Compound & Space group & Case & Functional & Remark & Result \\
\hline
Nb4GeSe8 & F-43m & (001) surface, 15.6 Å film & r²SCAN+SOC & doubtful: it includes the strain energy of another functional's geometry & specific surface energy 0.25 J/m^2 \\
CaPtZnAl2 & I4mm & neutral Pt vacancy (V_Pt), 25-atom cell, from the pure elements & DFT-PBEsol & - & E_f 2.72 eV \\
(100) PtPd4Cu4 surface & I4/mmm & 8.0 Å film & DFT-r2SCAN & - & mean NN distance 2.566 angstrom; z_max − z_min of the slab's atomic positions 6.750 angstrom; shortest interatomic contact 2.528 angstrom \\
(100) ScCuOS surface & P4/nmm & 10.8 Å film & DFT-PBEsol & doubtful: the cells may differ in a second way, such as a distortion that only some of them made, so their differences needn't come from the stated change & specific surface energy 0.84 J/m^2 \\
Sn3Ge2Si7 & P3m1 & Sn-site Ga (Ga_Sn) (site 3 of 3), 1 in 9 & DFT-HSE06 & - & calculated largest gap near E_F 0.573 eV; calculated E_LUMO − E_HOMO 0.000 eV \\
(101) Hf5NbFe4 surface & P4/mmm & 12.2 Å film & DFT-PBEsol & - & E_vac − E_F 3.99 eV \\
(110) Ca3Mg2Al surface & P4/mmm & 8.1 Å film & DFT-HSE06 & - & E_vac − E_F 3.22 eV \\
(100) TiRh5Zn2 surface & I4/mmm & 3.9 Å film & DFT-HSE06 & - & E_vac − E_F 4.75 eV \\
L12 PtNi3 & Pm-3m & Pt-site Ir (Ir_Pt), 1 in 8 & BEEF-vdW & doubtful: it includes the strain energy of another functional's geometry & substitution energy 0.36 eV \\
6H-BaFeO3 & P6_3/mmc & - & PBEsol+SOC & - & N(E) within ~0.4 eV of E_F 0.250 states/eV per atom; largest local spin magnetic moment μ_spin 3.523 μB; magnitude of the largest atomic orbital magnetic moment 0.035 μB \\
In2CrAlO6 & R3 & - & OFR2 & - & cell volume per atom 10.6 Å³ per atom \\
MgBiS2Br & - & (100)-oriented film, about 13 Å thick (on the ordered crystal's own axes), with La for the outermost Bi & DFT-PBEsol & - & E_vac − E_CBM 2.16 eV \\
Ca2Au3InAl2Ga2 & I212121 & - & PET-OMat-S (machine-learned potential) & - & K_0 69 GPa \\
Ni3Sn-type La3Al & - & - & DFT-r2SCAN & - & E_f -0.27 eV/atom \\
Li6CuB4O10 & P1 & neutral Li vacancy (V_Li) (site 6 of 6), 42-atom cell & PBEsol+SOC & - & net spin magnetic moment per cell 0.998 μB; largest local spin magnetic moment μ_spin 0.573 μB; magnitude of the largest atomic orbital magnetic moment 0.029 μB \\
Ga3Bi & P6_3/mmc & - & PET-OMAD-S (machine-learned potential) & - & E_f 0.08 eV/atom \\
(001) Pt2Pd5 surface & C2/m & 18.2 Å film & HSE12s & - & calculated VBM–CBM gap 0.00 eV \\
Ge3Si2C & P3m1 & - & HSEsol & - & N(E) within ~0.4 eV of E_F 0.076 states/eV per atom \\
Zr8C3N5 & Cm & neutral N vacancy (V_N) (site 4 of 5), 48-atom cell, from the pure elements & DFT-HSE06 & doubtful: it includes the strain energy of another functional's geometry & E_f 2.95 eV \\
(11-20) Ni3Ag3Sn2 surface & R-3m & 6.5 Å film & DFT-HSE06 & doubtful & N(E) within ~0.2 eV of E_F 0.279 states/eV per atom \\
Y4AgZn & P4/mmm & - & DFT-r2SCAN & - & cell volume per atom 27.0 Å³ per atom \\
Y4SnPTe2 & P2/m & neutral Te vacancy (V_Te) (site 1 of 2), 32-atom cell, from the pure elements & DFT-r2SCAN & - & E_f 4.31 eV \\
Hf3Ti2In3 & P6_3/mcm & - & r²SCAN+SOC & - & N(E) within ~0.4 eV of E_F 0.944 states/eV per atom \\
MgLa2P2 & - & (100)-oriented film, about 12 Å thick (on the ordered crystal's own axes), with Y for the outermost La & DFT-PBEsol & - & mean NN distance 2.667 angstrom; thickness t measured between outermost atomic centres 9.519 angstrom; nearest-neighbour distance from a substitution site to the rest of the slab 2.728 angstrom \\